Calculated properties

PBEsol gives ScCu2AlO4 (P312) a hole mass (harmonic mean over directions) of 3.661 m_e.
AM05 gives La5ScO9 (P3m1) (remark: doubtful) a hole mass (harmonic mean over directions) of 5.334 m_e.
r2SCAN gives ordered AlSb0.25As0.75 (P-43m) a hole mass (harmonic mean over directions) of 0.238 m_e, a shear modulus (Hill average) of 41.21 GPa, a Young's modulus (Hill average) of 103.3 GPa, an elastic constant C11 of 107.9 GPa and an elastic constant C12 of 51.01 GPa.
PBE gives TaSbO5 (Amm2) (under uniaxial strain of -2.4% in the [010] direction) a hole mass (harmonic mean over directions) of 2.144 m_e.
PBE gives PZT 50/50 (P4mm) a hole mass (harmonic mean over directions) of 0.571 m_e.
PBE predicts that ferroelectric LiTaO3 (R3c) (remark: doubtful) has a hole mass (harmonic mean over directions) of 1.960 m_e.
PBE gives SrAl2ZrO6 (Imm2) ((001) biaxial strain, ε = +0.8%) (remark: doubtful) a hole mass (harmonic mean over directions) of 1.287 m_e.
PBE gives Ge5HfN8 (Pm) (remark: doubtful) a hole mass (harmonic mean over directions) of 1.660 m_e.
PBE+U predicts that HfZnO3 (R32) (under uniaxial strain of +0.75% in the [0001] direction) has a hole mass (harmonic mean over directions) of 2.019 m_e.
PBEsol gives In2Al2S3Se (Pm) ((010) biaxial strain, ε = +0.75%) a hole mass (harmonic mean over directions) of 0.532 m_e, an energy relative to the unstrained cell of 0.733 meV/atom and a mean in-plane stress, positive in tension of 0.736 GPa.
PBE predicts that silica (I4/mmm) ((001) biaxial strain, ε = +0.5%) (remark: doubtful) has a hole mass (harmonic mean over directions) of 1.761 m_e.
mBJ gives B2NAs (P-6m2) (at the lattice parameters of B2NP) a hole mass (harmonic mean over directions) of 0.072 m_e.
PBEsol gives YAlN2 (R-3m) a hole mass (harmonic mean over directions) of 0.444 m_e.
PBE gives BaSrW2O8 (I-4) a hole mass (harmonic mean over directions) of 2.650 m_e.
mBJ gives Pb2GeSiO8 (Cmm2) a hole mass (harmonic mean over directions) of 2.471 m_e.
LDA predicts that MgZnSi2As4 (I-4) has a hole mass (harmonic mean over directions) of 0.170 m_e.
LDA predicts that ordered In0.5Al0.5Sb (P3m1) has a hole mass (harmonic mean over directions) of 0.100 m_e.
LDA+U predicts that Ge3SiO8 (C2/m) has a hole mass (harmonic mean over directions) of 1.232 m_e.
LDA gives sodium bismuth titanate (P4mm) (remark: doubtful) a hole mass (harmonic mean over directions) of 1.560 m_e.
SCAN gives yttrium orthoaluminate (R32) (under uniaxial strain of -1% in the [0001] direction) (remark: doubtful) a hole mass (harmonic mean over directions) of 1.713 m_e.
PBE predicts that LiCdF3 (Pm-3m) (remark: doubtful) has a hole mass (harmonic mean over directions) of 1.028 m_e.
LDA gives Mo4SSe6Te (Pm) a hole mass (harmonic mean over directions) of 1.080 m_e.
PBE predicts that InBAl4N6 (Cm) (remark: doubtful) has a hole mass (harmonic mean over directions) of 0.893 m_e.
PBEsol predicts that ordered Cd0.5Zn0.5S (P-4m2) (P = 3 GPa) has a hole mass (harmonic mean over directions) of 0.320 m_e.